Computed values

We ran r²SCAN on a suspended (010)-oriented film, 0.77 nm in thickness, of RhSi (#62) (5 atomic layers thick, [100] transport at 300 K, states projected onto atom-centered spheres) (remark: magnetic here, unlike the bulk, perhaps spuriously; functionals differ widely on its moments) and found that its share of the ballistic conductance (layer 1 from the top, Rh/Si) is 28.1 %, its share of the ballistic conductance (layer 2 from the top, Rh/Si) is 13.3 % and its share of the ballistic conductance (layer 3 from the top, Rh/Si) is 17.2 %. We ran r²SCAN on a suspended (0001)-oriented film, 3.94 nm in thickness, of Ti (#194) (17 atomic layers thick, [11-20] transport at 300 K, states projected onto atom-centered spheres) (remark: magnetic here, unlike the bulk, perhaps spuriously; functionals differ widely on its moments) and found that its share of the ballistic conductance (layer 1 from the top) is 5.6 %, its share of the ballistic conductance (layer 2 from the top) is 5.6 %, its share of the ballistic conductance (layer 3 from the top) is 6.0 %, its share of the ballistic conductance (layer 4 from the top) is 5.7 %, its share of the ballistic conductance (layer 5 from the top) is 6.2 % and its share of the ballistic conductance (layer 6 from the top) is 6.1 %. We ran r²SCAN on a suspended (100)-oriented film, 3.07 nm in thickness, of CoSi (#198) (N = 56 atomic layers, both surfaces ending in Co/Si, truncated 1.32 Å above the next Co/Si layer, T = 300 K, J ∥ lower-conductance in-plane <100> axis, atomic-sphere-projected weights) (remark: magnetic here, unlike the bulk, perhaps spuriously; functionals differ widely on its moments) and found that its share of the ballistic conductance (layer 19 from the top, Co) is 1.5 %, its share of the ballistic conductance (layer 20 from the top, Si) is 0.1 %, its share of the ballistic conductance (layer 21 from the top, Si) is 0.1 %, its share of the ballistic conductance (layer 22 from the top, Co) is 1.4 %, its share of the ballistic conductance (layer 23 from the top, Co) is 1.4 % and its share of the ballistic conductance (layer 24 from the top, Si) is 0.1 %.